Calculated properties

When ZnNi2Fe (#225) is calculated with r2SCAN, the density is 8.60 g/cm³, the energy above competing phases is 47 meV/atom, the cohesive energy is 3.99 eV/atom and the states at Fermi level is 0.97 per eV per atom. When CuGa4As3Te2 (I-4m2) is calculated with r²SCAN+rVV10, the density is 5.64 g/cm³, the energy above competing phases is 15 meV/atom and the cohesive energy is 3.41 eV/atom. When Hf5Ta2C6O2 (P-3m1) is calculated with PBEsol, the density is 12.03 g/cm³, the energy above competing phases is 80 meV/atom and the states at Fermi level is 0.17 per eV per atom. We ran r2SCAN on sodium calcium phosphate (NaCaPO4) (#62) and found that its density is 2.98 g/cm³, its energy above competing phases is 17 meV/atom and its cohesive energy is 5.41 eV/atom. In the lab, NaCaPO4 (buchwaldite, Pmn21) shows a density of 3.21 g/cm³ (calculated from X-ray cell). We ran r²SCANh on Ba6Mo5O20(BO3) (P-1) and found that its density is 4.72 g/cm³ and its energy above competing phases is 46 meV/atom. When Zn7GeF16 (#6) is calculated with r²SCAN+rVV10, the density is 4.89 g/cm³, the energy above competing phases is 50 meV/atom and the cohesive energy is 3.75 eV/atom. We ran r²SCAN+U on VNi7La16O24F16 (#2) and found that its density is 6.46 g/cm³. When TiSc4RbB8O2 (#166) is calculated with r²SCAN+rVV10, the density is 4.17 g/cm³, the energy above competing phases is 60 meV/atom, the cohesive energy is 6.35 eV/atom and the states at Fermi level is 0.18 per eV per atom.